First-principles data

Compound; Space group; Theory; Excess enthalpy over a mechanical mixture of F-43m NaLiS and F-43m AgLiS [meV per atom]
Li2AgNaS2; P-4m2; PBE; 3.276